DFT results

Formula	Symmetry	Method	Lattice constant a [Å]	Lattice constant c [Å]	Density [g/cm³]	Mean distance to the nearest neighbour [Å]	Shortest distance from S to its first shell of neighbours [Å]	Longest distance from S to its first shell of neighbours [Å]	experimental value
wurtzite magnesium sulfide	P6_3mc, No. 186	DFT-PBEsol	4.026	6.418	2.078	2.444	2.444	2.452	MgS (cubic, Fm-3m): density = 2.68 g/cm³ (theoretical density)